Computed values

* Cs₅S₂Cl in #14: HSE06, on r2SCAN+rVV10's cells slope of the HSE06 band gap with pressure 224 meV per GPa, HSE06 gap's slope with the logarithm of the volume -2.69 eV
* RbCuCl₂ in #15: HSE06, on r2SCAN+rVV10's cells slope of the HSE06 band gap with pressure 97 meV per GPa, HSE06 gap's slope with the logarithm of the volume -2.07 eV
* CsAgF2 in P4/nmm: HSE06, on r2SCAN+rVV10's cells slope of the HSE06 band gap with pressure 96 meV per GPa, HSE06 gap's slope with the logarithm of the volume -3.39 eV
* TlBiF₆ in #148: HSE06, on r2SCAN's cells slope of the HSE06 band gap with pressure -267 meV per GPa, HSE06 gap's slope with the logarithm of the volume 5.29 eV
* PbHgF₆ in #148: HSE06, on r2SCAN's cells slope of the HSE06 band gap with pressure 40 meV per GPa, HSE06 gap's slope with the logarithm of the volume -0.77 eV